Simulation summary

Within PET-OMAD-S (machine-learned potential), rhombohedral ScInO3 (space group R32) (-0.8% uniaxial strain along [11-20]) is found to have a strain energy of 0.465 meV per atom and a uniaxial normal stress (compression negative) of -1.502 GPa.

A free-standing 2D crystal of Bi3SbTe6 (+3.2% biaxial strain in its plane) was studied in PBEsol, where its ionization energy equals 5.41 eV.

MoCr3O8 (space group P2/m) (-1.6% uniaxial strain along [001]) was studied in PBEsol, where its N(E) within ~0.4 eV of EF equals 0.356 states/eV per atom, its DOS spin polarization near EF equals 55.86 %, its maximum local spin moment equals 2.301 Bohr magnetons, its strain energy equals 1.353 meV per atom and its uniaxial normal stress (compression negative) equals -2.543 GPa.

Within PBE, tetragonal Ba2PbSnO6 (space group P4/mmm) (+1% biaxial strain in the (001) plane, other dimensions held) (remark: doubtful) is found to have a N(E) within ~0.2 eV of EF of 0.066 states/eV per atom.

2H-tungsten diselenide (space group P63/mmc) (+0.5% biaxial strain in the (0001) plane) was studied in PBE+D3(BJ), where its strain energy equals 0.667 meV per atom and its direction-averaged in-plane stress σip (positive for tension) equals 1.143 GPa.

Within HSE06, trigonal BaAlSiH (space group P3m1) (-2.4% biaxial strain in the (0001) plane, other dimensions held) (remark: doubtful: it includes the strain energy of another functional's geometry) is found to have a strain energy of 24.91 meV per atom.

monoclinic NaCr3O2F6 (space group P21/c) was studied in r²SCAN, where its total magnetic moment per atom equals 0.25 μ_B/atom.

orthorhombic Al3PAs2 (space group Imm2) (-1.5% uniaxial strain along [010], other dimensions held) was studied in r²SCAN, where its reciprocal of the direction-averaged inverse hole effective mass equals 0.304 m0.

Within PBE, tetragonal Ba3HfO5 (space group I4/mcm) is found to have a conduction-band effective mass of 0.40 m0.

trigonal RuMoN2 (space group P3m1) was studied in SevenNet-l3i5 (machine-learned potential), where its formation enthalpy equals 0.08 eV/atom.

monoclinic In4Al2B2Sb3As5 (space group Pm) was studied in PET-OMAD-S+D3(BJ) (machine-learned potential), where its formation enthalpy equals 0.08 eV/atom.

Within PBE, trigonal HgTiNSb (space group P3m1) (at 6 GPa) (remark: doubtful) is found to have a N(E) within ~0.2 eV of EF of 0.131 states/eV per atom.